DFT results

formula & space group & method & remark & result \\
\hline
orthorhombic InPt$_6$Sc$_5$ & Immm & r2SCAN & - & imaginary dielectric function ε$_2$ (interband only) at 3 eV 5.3; imaginary dielectric function ε$_2$ (interband only) at 5 eV 15 \\
trigonal FeCaPoO$_6$ & P$\bar{3}$1c & r2SCAN+U & - & net magnetic moment μ 0.44 μB/atom \\
monoclinic Pb$_2$VO$_9$As$_2$ & P2$_1$/c & r2SCAN+U & - & nearest-neighbour V–O distance 1.65 angstrom; nearest-neighbour As–O distance 1.66 angstrom; nearest-neighbour Pb–O distance 2.46 angstrom \\
Sm(NH2SO3)3·2H2O & P-1 & HSE06 & 4f levels left out & calculated minimum direct energy gap 7.60 eV \\
tetragonal Ga$_{12}$AgMg$_3$ & P4/mmm & r2SCAN & - & bare Drude plasma energy 8.65 eV; minimum Drude plasma frequency over polarization directions 8.18 eV; first (lowest) plasmon energy 13.63 eV; plasmonic figure of merit −ε′/ε″ at 633 nm 2.4; solar absorptance α$_s$ (opaque) 12 %; VLT (10 nm film) 12 % \\
rhombohedral AgBa$_2$As & R$\bar{3}$m & r2SCAN+rVV10 & - & effective mass of holes in the a–b plane 2.2 m₀; hole effective mass along the c axis 3.3 m₀ \\
orthorhombic CdAg$_2$GeTe$_2$Se$_2$ & Fmm2 & r2SCAN+rVV10 & - & reflectance at 450 nm 30 %; reflectance at 550 nm 26 %; reflectance at 633 nm 28 %; reflectance at 650 nm 28 % \\
rhombohedral AlGaTa$_6$ & R$\bar{3}$ & r2SCAN & - & absorption cross section per particle volume (C$_{abs}$/V) for a small sphere immersed in water, 400 to 700 nm 13 μm²/μm³; absorption cross section per particle volume (C$_{abs}$/V) for a small sphere immersed in water, 700 to 1350 nm 5.1 μm²/μm³ \\